Relaxed structures from a DFT study of SiH3(NMe2) adsorbed on graphite(0001)

They can include metastable forms and reference structures, such as a clean host or a free molecule. Learned potentials proposed many of the starting structures, and made any amorphous part.

A slab (C152H9NSi), relaxed in r2SCAN+rVV10 with the first 100 atoms held:
163
Lattice="12.2736 0 0 -6.1368 10.6293 0 0 0 28" pbc="T T F"
C 0 0 5
C 2.455 0 5
C 4.909 0 5
C 7.364 0 5
C 9.819 0 5
C 0 1.417 5
C 2.455 1.417 5
C 4.909 1.417 5
C 7.364 1.417 5
C 9.819 1.417 5
C -1.227 2.126 5
C 1.227 2.126 5
C 3.682 2.126 5
C 6.137 2.126 5
C 8.591 2.126 5
C -1.227 3.543 5
C 1.227 3.543 5
C 3.682 3.543 5
C 6.137 3.543 5
C 8.591 3.543 5
C -2.455 4.252 5
C 0 4.252 5
C 2.455 4.252 5
C 4.909 4.252 5
C 7.364 4.252 5
C -2.455 5.669 5
C 0 5.669 5
C 2.455 5.669 5
C 4.909 5.669 5
C 7.364 5.669 5
C -3.682 6.378 5
C -1.227 6.378 5
C 1.227 6.378 5
C 3.682 6.378 5
C 6.137 6.378 5
C -3.682 7.795 5
C -1.227 7.795 5
C 1.227 7.795 5
C 3.682 7.795 5
C 6.137 7.795 5
C -4.909 8.503 5
C -2.455 8.503 5
C 0 8.503 5
C 2.455 8.503 5
C 4.909 8.503 5
C -4.909 9.921 5
C -2.455 9.921 5
C 0 9.921 5
C 2.455 9.921 5
C 4.909 9.921 5
C 0 0 8.342
C 2.455 0 8.342
C 4.909 0 8.342
C 7.364 0 8.342
C 9.819 0 8.342
C 1.227 0.709 8.342
C 3.682 0.709 8.342
C 6.137 0.709 8.342
C 8.591 0.709 8.342
C 11.046 0.709 8.342
C -1.227 2.126 8.342
C 1.227 2.126 8.342
C 3.682 2.126 8.342
C 6.137 2.126 8.342
C 8.591 2.126 8.342
C 0 2.834 8.342
C 2.455 2.834 8.342
C 4.909 2.834 8.342
C 7.364 2.834 8.342
C 9.819 2.834 8.342
C -2.455 4.252 8.342
C 0 4.252 8.342
C 2.455 4.252 8.342
C 4.909 4.252 8.342
C 7.364 4.252 8.342
C -1.227 4.96 8.342
C 1.227 4.96 8.342
C 3.682 4.96 8.342
C 6.137 4.96 8.342
C 8.591 4.96 8.342
C -3.682 6.378 8.342
C -1.227 6.378 8.342
C 1.227 6.378 8.342
C 3.682 6.378 8.342
C 6.137 6.378 8.342
C -2.455 7.086 8.342
C 0 7.086 8.342
C 2.455 7.086 8.342
C 4.909 7.086 8.342
C 7.364 7.086 8.342
C -4.909 8.503 8.342
C -2.455 8.503 8.342
C 0 8.503 8.342
C 2.455 8.503 8.342
C 4.909 8.503 8.342
C -3.682 9.212 8.342
C -1.227 9.212 8.342
C 1.227 9.212 8.342
C 3.682 9.212 8.342
C 6.137 9.212 8.342
C 0.026 0.027 11.694
C 2.48 0.027 11.687
C 4.934 0.027 11.699
C 7.389 0.027 11.713
C 9.844 0.028 11.71
C 0.025 1.445 11.702
C 2.48 1.444 11.701
C 4.935 1.444 11.706
C 7.389 1.445 11.713
C 9.844 1.445 11.711
C -1.202 2.153 11.709
C 1.252 2.153 11.705
C 3.707 2.153 11.707
C 6.162 2.153 11.712
C 8.617 2.154 11.713
C -1.202 3.571 11.712
C 1.253 3.571 11.713
C 3.707 3.571 11.713
C 6.162 3.571 11.713
C 8.617 3.571 11.711
C -2.43 4.28 11.71
C 0.025 4.279 11.713
C 2.48 4.279 11.715
C 4.935 4.279 11.713
C 7.389 4.279 11.71
C -2.43 5.697 11.705
C 0.025 5.697 11.714
C 2.48 5.697 11.716
C 4.935 5.697 11.712
C 7.389 5.697 11.703
C -3.657 6.406 11.695
C -1.202 6.405 11.708
C 1.252 6.405 11.716
C 3.707 6.405 11.714
C 6.162 6.405 11.704
C -3.657 7.823 11.686
C -1.203 7.823 11.703
C 1.252 7.822 11.715
C 3.707 7.822 11.713
C 6.163 7.823 11.698
C -4.884 8.531 11.685
C -2.43 8.531 11.689
C 0.025 8.531 11.71
C 2.48 8.531 11.715
C 4.935 8.531 11.706
C -4.884 9.948 11.684
C -2.43 9.948 11.688
C 0.025 9.948 11.708
C 2.48 9.948 11.714
C 4.935 9.948 11.703
H 1.196 0.535 14.396
H 3.599 0.547 14.406
H -2.493 7.239 14.574
H 7.327 7.225 14.576
N -3.733 9.508 14.831
H -1.645 9.698 14.788
H 6.451 9.679 14.772
C -4.947 10.275 15.038
C -2.528 10.287 15.047
Si -3.723 7.822 15.169
H -5.064 10.617 16.077
H -2.421 10.628 16.088
H -3.718 7.478 16.625

A slab (C152H9NSi), relaxed in r2SCAN+rVV10 with the first 100 atoms held:
163
Lattice="12.2736 0 0 -6.1368 10.6293 0 0 0 28" pbc="T T F"
C 0 0 5
C 2.455 0 5
C 4.909 0 5
C 7.364 0 5
C 9.819 0 5
C 0 1.417 5
C 2.455 1.417 5
C 4.909 1.417 5
C 7.364 1.417 5
C 9.819 1.417 5
C -1.227 2.126 5
C 1.227 2.126 5
C 3.682 2.126 5
C 6.137 2.126 5
C 8.591 2.126 5
C -1.227 3.543 5
C 1.227 3.543 5
C 3.682 3.543 5
C 6.137 3.543 5
C 8.591 3.543 5
C -2.455 4.252 5
C 0 4.252 5
C 2.455 4.252 5
C 4.909 4.252 5
C 7.364 4.252 5
C -2.455 5.669 5
C 0 5.669 5
C 2.455 5.669 5
C 4.909 5.669 5
C 7.364 5.669 5
C -3.682 6.378 5
C -1.227 6.378 5
C 1.227 6.378 5
C 3.682 6.378 5
C 6.137 6.378 5
C -3.682 7.795 5
C -1.227 7.795 5
C 1.227 7.795 5
C 3.682 7.795 5
C 6.137 7.795 5
C -4.909 8.503 5
C -2.455 8.503 5
C 0 8.503 5
C 2.455 8.503 5
C 4.909 8.503 5
C -4.909 9.921 5
C -2.455 9.921 5
C 0 9.921 5
C 2.455 9.921 5
C 4.909 9.921 5
C 0 0 8.342
C 2.455 0 8.342
C 4.909 0 8.342
C 7.364 0 8.342
C 9.819 0 8.342
C 1.227 0.709 8.342
C 3.682 0.709 8.342
C 6.137 0.709 8.342
C 8.591 0.709 8.342
C 11.046 0.709 8.342
C -1.227 2.126 8.342
C 1.227 2.126 8.342
C 3.682 2.126 8.342
C 6.137 2.126 8.342
C 8.591 2.126 8.342
C 0 2.834 8.342
C 2.455 2.834 8.342
C 4.909 2.834 8.342
C 7.364 2.834 8.342
C 9.819 2.834 8.342
C -2.455 4.252 8.342
C 0 4.252 8.342
C 2.455 4.252 8.342
C 4.909 4.252 8.342
C 7.364 4.252 8.342
C -1.227 4.96 8.342
C 1.227 4.96 8.342
C 3.682 4.96 8.342
C 6.137 4.96 8.342
C 8.591 4.96 8.342
C -3.682 6.378 8.342
C -1.227 6.378 8.342
C 1.227 6.378 8.342
C 3.682 6.378 8.342
C 6.137 6.378 8.342
C -2.455 7.086 8.342
C 0 7.086 8.342
C 2.455 7.086 8.342
C 4.909 7.086 8.342
C 7.364 7.086 8.342
C -4.909 8.503 8.342
C -2.455 8.503 8.342
C 0 8.503 8.342
C 2.455 8.503 8.342
C 4.909 8.503 8.342
C -3.682 9.212 8.342
C -1.227 9.212 8.342
C 1.227 9.212 8.342
C 3.682 9.212 8.342
C 6.137 9.212 8.342
C 0.016 1.299 11.682
C 2.47 1.299 11.686
C 4.925 1.299 11.706
C 7.38 1.299 11.712
C 9.835 1.299 11.701
C 1.243 2.007 11.684
C 3.697 2.008 11.697
C 6.152 2.008 11.711
C 8.607 2.008 11.709
C 11.063 2.007 11.691
C -1.212 3.425 11.699
C 1.243 3.424 11.697
C 3.698 3.425 11.704
C 6.153 3.425 11.712
C 8.607 3.425 11.71
C 0.016 4.134 11.702
C 2.471 4.134 11.704
C 4.925 4.134 11.71
C 7.38 4.134 11.712
C 9.835 4.134 11.707
C -2.439 5.551 11.711
C 0.016 5.551 11.71
C 2.471 5.551 11.711
C 4.925 5.551 11.712
C 7.38 5.551 11.711
C -1.212 6.26 11.712
C 1.243 6.26 11.713
C 3.698 6.26 11.713
C 6.153 6.26 11.71
C 8.607 6.26 11.711
C -3.667 7.677 11.706
C -1.212 7.677 11.713
C 1.243 7.677 11.715
C 3.698 7.677 11.712
C 6.153 7.677 11.704
C -2.439 8.386 11.707
C 0.016 8.386 11.714
C 2.471 8.386 11.714
C 4.926 8.386 11.705
C 7.38 8.386 11.697
C -4.894 9.803 11.686
C -2.44 9.803 11.701
C 0.016 9.803 11.713
C 2.471 9.803 11.712
C 4.926 9.803 11.698
C -3.667 10.512 11.688
C -1.212 10.511 11.708
C 1.243 10.511 11.713
C 3.698 10.511 11.705
C 6.153 10.512 11.685
H -0.103 2.528 14.383
H 2.296 2.643 14.395
H 6.201 9.227 14.549
H -3.623 9.34 14.63
N 1.175 0.928 14.834
H 11.353 1.01 14.768
H 3.253 1.212 14.798
C -0.072 1.645 15.031
C 2.343 1.762 15.047
Si -4.895 9.874 15.181
H -0.208 1.988 16.068
H 2.429 2.121 16.084
H -4.933 9.535 16.637

A slab (C152H9NSi), relaxed in r2SCAN+rVV10 with the first 100 atoms held:
163
Lattice="12.2736 0 0 -6.1368 10.6293 0 0 0 28" pbc="T T F"
C 0 0 5
C 2.455 0 5
C 4.909 0 5
C 7.364 0 5
C 9.819 0 5
C 0 1.417 5
C 2.455 1.417 5
C 4.909 1.417 5
C 7.364 1.417 5
C 9.819 1.417 5
C -1.227 2.126 5
C 1.227 2.126 5
C 3.682 2.126 5
C 6.137 2.126 5
C 8.591 2.126 5
C -1.227 3.543 5
C 1.227 3.543 5
C 3.682 3.543 5
C 6.137 3.543 5
C 8.591 3.543 5
C -2.455 4.252 5
C 0 4.252 5
C 2.455 4.252 5
C 4.909 4.252 5
C 7.364 4.252 5
C -2.455 5.669 5
C 0 5.669 5
C 2.455 5.669 5
C 4.909 5.669 5
C 7.364 5.669 5
C -3.682 6.378 5
C -1.227 6.378 5
C 1.227 6.378 5
C 3.682 6.378 5
C 6.137 6.378 5
C -3.682 7.795 5
C -1.227 7.795 5
C 1.227 7.795 5
C 3.682 7.795 5
C 6.137 7.795 5
C -4.909 8.503 5
C -2.455 8.503 5
C 0 8.503 5
C 2.455 8.503 5
C 4.909 8.503 5
C -4.909 9.921 5
C -2.455 9.921 5
C 0 9.921 5
C 2.455 9.921 5
C 4.909 9.921 5
C 0 0 8.342
C 2.455 0 8.342
C 4.909 0 8.342
C 7.364 0 8.342
C 9.819 0 8.342
C 1.227 0.709 8.342
C 3.682 0.709 8.342
C 6.137 0.709 8.342
C 8.591 0.709 8.342
C 11.046 0.709 8.342
C -1.227 2.126 8.342
C 1.227 2.126 8.342
C 3.682 2.126 8.342
C 6.137 2.126 8.342
C 8.591 2.126 8.342
C 0 2.834 8.342
C 2.455 2.834 8.342
C 4.909 2.834 8.342
C 7.364 2.834 8.342
C 9.819 2.834 8.342
C -2.455 4.252 8.342
C 0 4.252 8.342
C 2.455 4.252 8.342
C 4.909 4.252 8.342
C 7.364 4.252 8.342
C -1.227 4.96 8.342
C 1.227 4.96 8.342
C 3.682 4.96 8.342
C 6.137 4.96 8.342
C 8.591 4.96 8.342
C -3.682 6.378 8.342
C -1.227 6.378 8.342
C 1.227 6.378 8.342
C 3.682 6.378 8.342
C 6.137 6.378 8.342
C -2.455 7.086 8.342
C 0 7.086 8.342
C 2.455 7.086 8.342
C 4.909 7.086 8.342
C 7.364 7.086 8.342
C -4.909 8.503 8.342
C -2.455 8.503 8.342
C 0 8.503 8.342
C 2.455 8.503 8.342
C 4.909 8.503 8.342
C -3.682 9.212 8.342
C -1.227 9.212 8.342
C 1.227 9.212 8.342
C 3.682 9.212 8.342
C 6.137 9.212 8.342
C -0.048 1.412 11.686
C 2.405 1.412 11.682
C 4.861 1.412 11.699
C 7.316 1.413 11.708
C 9.771 1.412 11.704
C 1.178 2.121 11.683
C 3.632 2.12 11.695
C 6.088 2.121 11.707
C 8.543 2.121 11.709
C 10.998 2.121 11.699
C -1.276 3.538 11.705
C 1.179 3.538 11.694
C 3.633 3.538 11.701
C 6.088 3.538 11.709
C 8.543 3.538 11.711
C -0.049 4.247 11.703
C 2.406 4.247 11.7
C 4.861 4.247 11.708
C 7.315 4.247 11.711
C 9.77 4.247 11.71
C -2.504 5.664 11.71
C -0.049 5.664 11.708
C 2.406 5.664 11.707
C 4.861 5.664 11.709
C 7.315 5.664 11.71
C -1.276 6.373 11.709
C 1.179 6.373 11.708
C 3.633 6.373 11.708
C 6.088 6.373 11.708
C 8.543 6.373 11.708
C -3.731 7.79 11.701
C -1.276 7.79 11.706
C 1.179 7.79 11.708
C 3.634 7.79 11.707
C 6.088 7.79 11.701
C -2.504 8.499 11.698
C -0.049 8.499 11.706
C 2.406 8.499 11.707
C 4.861 8.499 11.7
C 7.315 8.499 11.694
C -4.958 9.916 11.682
C -2.504 9.916 11.689
C -0.049 9.916 11.704
C 2.406 9.916 11.707
C 4.861 9.916 11.693
C -3.731 10.624 11.679
C -1.276 10.624 11.696
C 1.179 10.624 11.707
C 3.634 10.624 11.701
C 6.088 10.625 11.683
H 3.504 0.603 14.38
H 2.302 2.686 14.396
H 11.156 0.75 14.612
H 6.24 9.252 14.556
N 1.469 0.814 14.834
H 0.585 2.716 14.815
H -3.471 9.722 14.758
C 2.744 0.149 15.027
C 1.542 2.246 15.053
Si 6.148 10.597 15.177
H 3.109 0.214 16.063
H 1.807 2.507 16.089
H 5.871 10.397 16.633

A slab (C152H9NSi), relaxed in r2SCAN+rVV10 with the first 100 atoms held:
163
Lattice="12.2736 0 0 -6.1368 10.6293 0 0 0 28" pbc="T T F"
C 0 0 5
C 2.455 0 5
C 4.909 0 5
C 7.364 0 5
C 9.819 0 5
C 0 1.417 5
C 2.455 1.417 5
C 4.909 1.417 5
C 7.364 1.417 5
C 9.819 1.417 5
C -1.227 2.126 5
C 1.227 2.126 5
C 3.682 2.126 5
C 6.137 2.126 5
C 8.591 2.126 5
C -1.227 3.543 5
C 1.227 3.543 5
C 3.682 3.543 5
C 6.137 3.543 5
C 8.591 3.543 5
C -2.455 4.252 5
C 0 4.252 5
C 2.455 4.252 5
C 4.909 4.252 5
C 7.364 4.252 5
C -2.455 5.669 5
C 0 5.669 5
C 2.455 5.669 5
C 4.909 5.669 5
C 7.364 5.669 5
C -3.682 6.378 5
C -1.227 6.378 5
C 1.227 6.378 5
C 3.682 6.378 5
C 6.137 6.378 5
C -3.682 7.795 5
C -1.227 7.795 5
C 1.227 7.795 5
C 3.682 7.795 5
C 6.137 7.795 5
C -4.909 8.503 5
C -2.455 8.503 5
C 0 8.503 5
C 2.455 8.503 5
C 4.909 8.503 5
C -4.909 9.921 5
C -2.455 9.921 5
C 0 9.921 5
C 2.455 9.921 5
C 4.909 9.921 5
C 0 0 8.342
C 2.455 0 8.342
C 4.909 0 8.342
C 7.364 0 8.342
C 9.819 0 8.342
C 1.227 0.709 8.342
C 3.682 0.709 8.342
C 6.137 0.709 8.342
C 8.591 0.709 8.342
C 11.046 0.709 8.342
C -1.227 2.126 8.342
C 1.227 2.126 8.342
C 3.682 2.126 8.342
C 6.137 2.126 8.342
C 8.591 2.126 8.342
C 0 2.834 8.342
C 2.455 2.834 8.342
C 4.909 2.834 8.342
C 7.364 2.834 8.342
C 9.819 2.834 8.342
C -2.455 4.252 8.342
C 0 4.252 8.342
C 2.455 4.252 8.342
C 4.909 4.252 8.342
C 7.364 4.252 8.342
C -1.227 4.96 8.342
C 1.227 4.96 8.342
C 3.682 4.96 8.342
C 6.137 4.96 8.342
C 8.591 4.96 8.342
C -3.682 6.378 8.342
C -1.227 6.378 8.342
C 1.227 6.378 8.342
C 3.682 6.378 8.342
C 6.137 6.378 8.342
C -2.455 7.086 8.342
C 0 7.086 8.342
C 2.455 7.086 8.342
C 4.909 7.086 8.342
C 7.364 7.086 8.342
C -4.909 8.503 8.342
C -2.455 8.503 8.342
C 0 8.503 8.342
C 2.455 8.503 8.342
C 4.909 8.503 8.342
C -3.682 9.212 8.342
C -1.227 9.212 8.342
C 1.227 9.212 8.342
C 3.682 9.212 8.342
C 6.137 9.212 8.342
C 1.176 0.817 11.685
C 3.63 0.817 11.698
C 6.085 0.817 11.714
C 8.54 0.817 11.717
C 10.996 0.817 11.704
C -0.051 1.525 11.692
C 2.403 1.525 11.687
C 4.858 1.525 11.707
C 7.313 1.525 11.717
C 9.768 1.525 11.712
C -0.051 2.942 11.692
C 2.403 2.942 11.687
C 4.858 2.942 11.706
C 7.313 2.942 11.716
C 9.768 2.942 11.711
C 1.176 3.65 11.692
C -1.278 3.65 11.704
C 3.63 3.65 11.697
C 6.085 3.651 11.713
C 8.54 3.651 11.715
C -1.279 5.068 11.71
C 1.176 5.067 11.706
C 3.631 5.068 11.706
C 6.085 5.068 11.713
C 8.54 5.068 11.715
C -2.506 5.777 11.714
C -0.051 5.777 11.712
C 2.404 5.777 11.71
C 4.858 5.777 11.712
C 7.313 5.777 11.714
C -2.506 7.194 11.713
C -0.051 7.194 11.716
C 2.403 7.194 11.716
C 4.858 7.194 11.713
C 7.313 7.194 11.711
C -3.733 7.903 11.709
C -1.279 7.903 11.714
C 1.176 7.903 11.717
C 3.631 7.903 11.715
C 6.085 7.903 11.71
C -3.733 9.32 11.7
C -1.279 9.32 11.712
C 1.176 9.32 11.718
C 3.631 9.32 11.715
C 6.086 9.32 11.703
C -4.961 10.029 11.693
C -2.506 10.029 11.703
C -0.051 10.029 11.715
C 2.403 10.029 11.717
C 4.858 10.029 11.708
H 0.019 4.048 14.436
H 2.423 4.065 14.411
H 2.46 0.124 14.507
H 0.009 0.115 14.62
N 1.237 2.392 14.844
H -0.853 2.561 14.831
H 3.324 2.583 14.755
C 2.447 3.169 15.042
C 0.027 3.158 15.077
Si 1.26 0.702 15.163
H -0.068 3.499 16.119
H 2.577 3.498 16.084
H 1.335 0.34 16.613
